Hf4O (R-3), neutral Hf vacancy (13-fold site), 30-atom cell, O-rich
functional: r2SCAN meta-GGA
remark: doubtful
formation energy: 1.63 eV

Ga<sub>2</sub>InSc<sub>3</sub>N<sub>6</sub> (Amm2), neutral Ga vacancy (V<sub>Ga</sub>) (site 2 of 2), 24-atom host supercell, chemical potentials taken from the elemental phases
functional: MACE-MPA-0 (machine-learned potential)
formation energy: 2.71 eV

TaWS3Se, neutral S vacancy (site 2 of 3) in a sheet, 36-atom cell, from the pure elements
functional: r2SCAN meta-GGA
formation energy: 3.06 eV

In3Ga2P4As (Cm), neutral P vacancy (site 2 of 4), 30-atom cell, from the pure elements
functional: SCAN+rVV10
remark: doubtful: it includes the strain energy of another functional's geometry
formation energy: 2.99 eV

MgB2C2 (Pnnm), neutral B vacancy, 60-atom cell, from the pure elements
functional: r²SCAN+rVV10
formation energy: 4.87 eV

CsB3H3 (Fm-3m), neutral Cs interstitial, 28-atom cell, from the pure elements
functional: r2SCAN meta-GGA
formation energy: 4.13 eV

MgB<sub>2</sub>F<sub>8</sub> (C2/m), neutral F vacancy (V<sub>F</sub>) (site 1 of 3), 33-atom host supercell, chemical potentials taken from the elemental phases
functional: r²SCAN+D4
formation energy: 6.83 eV

VTi<sub>2</sub>Hf<sub>3</sub>N<sub>6</sub> (P3m1), neutral N vacancy (Vac<sub>N</sub>) (site 4 of 6), 48-atom host supercell, chemical potentials taken from the elemental phases
functional: DFT (PBEsol)
remark: doubtful: the cells may differ in a second way, such as a distortion that only some of them made, so their differences needn't come from the stated change
formation energy: 2.96 eV

WSTe (P-6m2), neutral W vacancy (V<sub>W</sub>) (next to 6 S), 24-atom host supercell, chemical potentials taken from the elemental phases
functional: r2SCAN meta-GGA
remark: doubtful: it includes the strain energy of another functional's geometry
formation energy: 5.53 eV

Ga<sub>4</sub>P<sub>3</sub>As (R3m), neutral P-on-As antisite (P<sub>As</sub>) (site 1 of 2), 48-atom host supercell, chemical potentials taken from the elemental phases
functional: r2SCAN meta-GGA
formation energy: -0.20 eV

Pt<sub>6</sub>Ir<sub>2</sub>GeSi<sub>7</sub> (Pm), neutral Pt interstitial (Pt<sub>i</sub>), 32-atom host supercell, chemical potentials taken from the elemental phases
functional: PET-OMat-S (machine-learned potential)
formation energy: 1.87 eV

Si<sub>3</sub>CGe<sub>2</sub> (C222<sub>1</sub>), neutral Si vacancy (V<sub>Si</sub>) (next to 1 C), 24-atom host supercell, chemical potentials taken from the elemental phases
functional: MACE-MPA-0 (machine-learned potential)
formation energy: 1.17 eV